Computed values

Within r²SCAN, LuPt2Te6 in P-3m1 (element: Te) is found to have an average Te 3d5/2 screening shift of 0.26 eV.